Calculated properties

Formula & System & Method & Remark & Result \\
\hline
SiO$_2$(101) surface (α-cristobalite) bearing 4.9 OH/nm² as single silanols & reaction O-SiH2I* + H2O → O-SiH2(OH)* + HI (co-reactant's ligand exchange; following O-H* + SiH2I2 → O-SiH2I* + HI; the grafted Si is bonded to one O of the surface), 1.63 nm² cell & transition-state theory on rev-vdW-DF2//r2SCAN+rVV10 & r2SCAN+rVV10 missed its lab check on barriers & log10 of the surface reaction rate constant in s⁻¹, starting from the adsorbed state, at 300 °C 6.6; log10 of the surface reaction rate constant in s⁻¹, starting from the adsorbed state, at 400 °C 7.4 \\
amorphous Si$_3$N$_4$ slab bearing 4.3 NH$_2$ and 4.3 NH per square nanometer of surface & etch step (*N)SiF3 + HCl(g) → *NH + SiClF3(g) (HCl breaking the last Si-N back bond; once the site has reacted with 2 HF), at the Si that starts bonded to F at 1.57, F at 1.58, F at 1.59 and N at 1.68 Å, whose 1.68 Å bond breaks, 1.16 nm² cell & transition-state theory on r2SCAN+rVV10 & this method missed its lab check on barriers; a higher saddle may lie on the way; a proton is already shared or passed in the adsorbed state; its edge-sharing tetrahedra may be unusually reactive; one patch of a glass that a learned potential made; one site of one small amorphous model; the reference surface relaxed to a lower form; the surface is metastable, as it has a lower form & log10 k (k in s⁻¹, reaction from the adsorbed state, 25 °C) -39.5; log10 k (k in s⁻¹, reaction from the adsorbed state, 250 °C) -17.0; log10 k (k in s⁻¹, reaction from the adsorbed state, 600 °C) -5.0 \\